{"compound": "SiO₂(101) (α-cristobalite, 4.9 single silanols/nm²)", "system": "band of the torsion of OH bonded to Hf (one mode per cell) at the reacting site after the step Hf-O-H* + HfCl4 → Hf-O-HfCl3* + HCl (earlier: HfCl4 binds at O-H and loses Cl as HCl, then H2O replaces the grafted group's Cl with OH, releasing HCl (three times)), 1.6 nm² surface cell", "method": "GGA-PBEsol", "remark": "not checked against measurements; the product may have lower forms; less sure, as it couples to atoms that were held; rough, from few k-points", "infrared band strength per cell, summed over the two in-plane axes [km/mol]": 51}
{"compound": "otherwise H-terminated Si(001)-2×1", "system": "band of the Ge-Si stretch of SiH3 bonded to Ge (mixed with the motion of the slab's own bonds; one mode per cell) at the reacting site after the step Si2H6(g) → SiH3* + SiH3* (at neighbouring atoms of two dimers in one row (bare Si and bare Ge)), 2.4 nm² surface cell", "method": "GGA-PBEsol", "remark": "not checked against measurements; the product may have lower forms; less sure, as it couples to atoms that were held; rough, from few k-points", "infrared band strength per cell, summed over the two in-plane axes [km/mol]": 0.5}
{"compound": "clean β-Si₃N₄(0001) slab", "system": "band of the twist of CH2 bonded to C and N (the lower in wavenumber of 2 such; one mode per cell) at the reacting site after the step Hf(NEtMe)4 → Hf(NEtMe)3* + NEtMe*, 1.5 nm² surface cell", "method": "GGA-PBEsol", "remark": "not checked against measurements; the product may have lower forms; rough, from few k-points", "infrared band strength per cell, summed over the two in-plane axes [km/mol]": 2.6}
{"compound": "hydroxylated α-Al₂O₃(0001) with a bridging OH density of 15.3 nm⁻²", "system": "band of the O-H stretch of weakly hydrogen-bonded OH bonded to two Al (the higher in wavenumber of 2 such; one mode per cell) at the reacting site after the step O-H* + SiMe2(NMe2)2 → O-SiMe2(NMe2)* + HNMe2, 1.4 nm² surface cell", "method": "rev-vdW-DF2", "remark": "not checked against measurements; the product may have lower forms", "per-cell infrared absorption intensity for light polarized normal to the surface [km/mol]": 34}